First-principles data

[HSE06] monoclinic Ga2O3, Si-on-O substitution (Si_O), neutral defect, Si relaxed away from the ideal threefold O position shared by two Ga-centered tetrahedra: minimum silicon–oxygen separation within the combined coordination environment of Si and its starting site = 1.78 Å, Si–O stretching force constant for the nearest O among the neighbors of Si and of its initial site = 11.8 eV/Å², interatomic distance from Si to each of its 3 nearest Ga among the neighbours of Si and of its original site = 2.22 Å, k_stretch(Si–Ga) for the 3 nearest Ga neighbouring Si or its starting site = 14.7 eV/Å²